DFT (PBEsol) gives uranium cobalt platinum germanide (U$_{2}$CoPtGe) (Pmc2$_{1}$, No. 26) an average volume per atom of 17.5 Å3/atom.

PET-MAD-S 1.6 (machine-learned potential) gives Ta$_{4}$Nb$_{3}$ intermetallic (P6/mmm, No. 191) an incompressibility of 154 GPa.

PBEsol+DMFT gives Cu3Au-type Pt$_{3}$V (biaxially strained by +3% in the (001) plane, cell otherwise fixed) a highest long-lived on-site d-electron moment in the paramagnetic (PM) phase of 1.426 Bohr magnetons, a max. instantaneous d moment of 2.254 Bohr magnetons and a quasiparticle mass enhancement of 2.163.

r2SCAN meta-GGA predicts that Sn$_{6}$SSe$_{2}$Te$_{3}$ (C2/m, No. 12) (with the lattice vectors of Ge$_{6}$SSe$_{2}$Te$_{3}$) has a mean nearest-neighbour distance of 2.826 Å and an average distance from the Sn site to its 6 nearest neighbors of 2.882 Å.